Calculated properties

Within ωB97M-V//ωB97X-D3(BJ), NbF₅(C₂H₄)(g) dissociating to NbF₅(g) and C₂H₄(g) (remark: not checked against measurements) is found to have a bond dissociation energy at 0 K of 0.37 eV.
Within harmonic transition-state theory on rev-vdW-DF2, the dissociation of CH₂NH* into CHNH* and H* on Si-terminated hexagonal MoSi₂(10-11) (remark: this method missed its lab check on barriers) is found to have a log10 of the forward rate constant in s⁻¹ (200 °C) of 3.8, a log10 of the forward rate constant in s⁻¹ (300 °C) of 5.5, a log10 of the forward rate constant in s⁻¹ (400 °C) of 6.6, a log10 of the backward rate constant in s⁻¹ (300 °C, per site at unit coverages) of 3.8 and a log10 of the reaction probability per collision from the gas (300 °C) of 0.0.